C₇H₈BNO₂ (P2₁2₁2₁) / r2SCAN+rVV10 / mean Bader atomic volume of carbon: 10.0 Å^3 / mean Bader atomic volume of hydrogen: 6.2 Å^3 / mean Bader atomic volume of boron: 1.5 Å^3 / mean Bader atomic volume of oxygen: 14.3 Å^3 / mean Bader atomic volume of nitrogen: 11.9 Å^3
Na₂CoH₅ (P4/mmm) / DFT (r2SCAN) / mean Bader atomic volume of sodium: 9.3 Å^3 / mean Bader atomic volume of cobalt: 11.3 Å^3 / mean Bader atomic volume of hydrogen: 9.9 Å^3
MnF₄ (I4₁/a) / r2SCAN+U / mean Bader atomic volume of manganese: 6.4 Å^3 / mean Bader atomic volume of fluorine: 13.5 Å^3
Sr3AsN (Imma) / r2SCAN+rVV10 / mean Bader atomic volume of strontium: 20.3 Å^3 / mean Bader atomic volume of arsenic: 48.7 Å^3 / mean Bader atomic volume of nitrogen: 20.5 Å^3
C₄H₅N₂O₃P (P2₁/c) / r2SCAN+rVV10 / mean Bader atomic volume of carbon: 9.8 Å^3 / mean Bader atomic volume of hydrogen: 3.9 Å^3 / mean Bader atomic volume of phosphorus: 3.4 Å^3 / mean Bader atomic volume of oxygen: 18.5 Å^3 / mean Bader atomic volume of nitrogen: 15.4 Å^3
Pd₂Pt₃Cu₃ (C2/m) / DFT (r2SCAN) / mean Bader atomic volume of palladium: 14.5 Å^3 / mean Bader atomic volume of platinum: 16.7 Å^3 / mean Bader atomic volume of copper: 10.9 Å^3
CaMnIn5 (P4/mmm) / DFT (r2SCAN) / mean Bader atomic volume of calcium: 14.3 Å^3 / mean Bader atomic volume of manganese: 16.2 Å^3 / mean Bader atomic volume of indium: 28.0 Å^3
FeCoRh₂ (P4/mmm) / DFT (r2SCAN) / mean Bader atomic volume of iron: 10.2 Å^3 / mean Bader atomic volume of cobalt: 10.5 Å^3 / mean Bader atomic volume of rhodium: 16.0 Å^3
Y6RhIn2 (P-62m) / DFT (r2SCAN) / mean Bader atomic volume of yttrium: 20.8 Å^3 / mean Bader atomic volume of rhodium: 39.5 Å^3 / mean Bader atomic volume of indium: 43.9 Å^3
Y₃Ni₆Al₂ (Im3̄m) / DFT (r2SCAN) / mean Bader atomic volume of yttrium: 16.6 Å^3 / mean Bader atomic volume of nickel: 16.8 Å^3 / mean Bader atomic volume of aluminum: 11.6 Å^3
RbTlHg2Br8 (P-1) / r2SCAN+rVV10 / mean Bader atomic volume of rubidium: 30.0 Å^3 / mean Bader atomic volume of thallium: 19.6 Å^3 / mean Bader atomic volume of mercury: 24.4 Å^3 / mean Bader atomic volume of bromine: 37.6 Å^3
C₁₂H₂₀Ge₂O₂ (P2₁/c) / r2SCAN+rVV10 / mean Bader atomic volume of germanium: 12.2 Å^3 / mean Bader atomic volume of hydrogen: 7.1 Å^3 / mean Bader atomic volume of carbon: 12.1 Å^3 / mean Bader atomic volume of oxygen: 17.5 Å^3